Calculated properties

[r²SCAN with HSE06 band edges] Ge (001) with a MoP overlayer (remark: this method failed its lab check): n-type SBH = 0.47 eV, p-type SBH = 0.18 eV
[r²SCAN+rVV10 with HSE06 band edges] cubic TaC (100)/orthorhombic AgCu2PS4 (110) (remark: this method failed a lab check: a barrier's change between two metals on one substrate): n-type SBH = 0.47 eV, p-type SBH = 2.02 eV
[r²SCAN with HSE06 band edges] SiGe (110) with a HfNi2Ga overlayer (remark: this method failed its lab check): n-type SBH = 0.59 eV, p-type SBH = 0.45 eV
[r²SCAN+rVV10 with HSE06 band edges] trigonal Zr5Te6 (10-11)/tetragonal Ba2ZrO4 (001) (remark: this method failed a lab check: a barrier's change between two metals on one substrate): n-type SBH = 2.02 eV, p-type SBH = 2.59 eV